KRh2O4 in Pmmn, (010) facet
functional: r²SCAN
E_vac − EF: 1.4 eV

Ni4Zn3Ga in I4/mmm
functional: GGA-PBEsol
mass per unit volume: 8.99 g/cm³
N(EF): 0.34 per eV per atom